First-principles data

Crystal; Space group; System; Method; Result
FeCoB; Ima2, #46; (110)-oriented surface; r²SCAN; surface energy γ 2.76 J/m^2
LuCoGeO5; Pbam, #55; (201)-oriented surface, non-spin-polarized; r²SCAN; surface energy γ 1.63 J/m^2
TaNbN2; Imm2, #44; -; r²SCAN; net magnetic moment μ 0.00 μB/atom
Ba2La8Al2As2O3; I4/mmm, #139; -; r2SCAN+rVV10; "calculated density 5.97 g/cm3; energy relative to competing phases 44 meV per atom; atomisation energy per atom 5.18 eV per atom; total density of states (TDOS) at E_F 0.64 per eV per atom"